Crystal & Space group & System & Theory & Result \\
\hline
La₂Pt₂Pb & P4/mbm, tetragonal & - & PBE & volume 26 Å³ per atom \\
CaAlBO₄ & Pnma, orthorhombic & - & r²SCAN & formation energy -3.1 eV per atom \\
RbMn₂AsS & I4mm, tetragonal & transition: Néel & r²SCAN linear response, Monte Carlo & Néel temperature by linear response 496 K \\
IrTeCl & P-3m1 & - & r²SCAN+rVV10 & density 8.34 g/cm³; energy above competing phases 64 meV/atom; cohesive energy 4.25 eV/atom \\
AgMn(SO₄)₂ & P1̄, triclinic & - & r²SCAN+U & calculated band gap 0.5 eV \\
KAuSb & Cmcm, orthorhombic & - & r²SCAN & density 5.63 g/cm³; energy above competing phases 28 meV/atom; cohesive energy 2.72 eV/atom \\
Mg₂SeS & I4̄2d, tetragonal & - & HSE06 & net magnetic moment 0.0 μB per atom \\
YScPt₂ & Pbcm, orthorhombic & - & r²SCAN & volume 20 Å³ per atom \\
ScZr7Co16In8 & I4mm & - & r²SCAN & largest atomic moment 1.43 μB; magnetisation 0.00 T; size of the spin polarisation at Fermi level 3 %; lead of parallel spins over the best other order -86 meV per magnetic atom \\
RbCuZnS₂ & Cm, monoclinic & spin-unpolarized & r²SCAN & formation energy -0.9 eV per atom \\
Cs₂Zn₃O₄ & Ibam, orthorhombic & - & HSE06 & volume 17 Å³ per atom \\
Li₇Ti₂Ag₆ & P3̄m1, trigonal & - & r²SCAN & formation energy -0.1 eV per atom \\
EuIr₆B₄ & P6/mmm, hexagonal & - & r²SCAN & net magnetic moment 0.0 μB per atom \\
CaSiN2 & Pbca & - & r²SCAN & net magnetic moment 0.0 μB per atom \\
Pd₂ZrGa & P6₃/mmc, hexagonal & - & PBE & density 8.91 g/cm³; energy above competing phases 14 meV/atom; cohesive energy 4.81 eV/atom; states at Fermi level 0.69 per eV per atom \\
LaCrIrO₆ & P312, trigonal & - & r²SCAN with spin-orbit coupling, self-consistent & self-consistent anisotropy constant K in r2SCAN 21.32 MJ/m³; self-consistent anisotropy energy per magnetic atom in r2SCAN 7.868 meV \\